First-principles data

We ran TASK on an O vacancy near the polar 4H-SiC/SiO2 interfaces (model 3) (5.2 Å deep in a-SiO2 on C-face 4H-SiC (000-1), interface 2, 2 Si neighbours) (remark: one site in one model; a metastable level in HSE06; not converged with the cell's size; the same calculation in HSE06 missed its lab check) and found that its position of the +2/+1 charge transition level relative to the valence-band maximum of 4H-SiC is 0.65 eV.